Computed values

Ba5SrTi4O14 (Amm2) | HSE | energy of mixing from Sr3Ti2O7 and Ba3Ti2O7 in the I4/mmm structure 5.782 meV/atom